Computed values

AgZnGaTe3 (space group Cm, monoclinic); r2SCAN+rVV10; incompressibility 50 GPa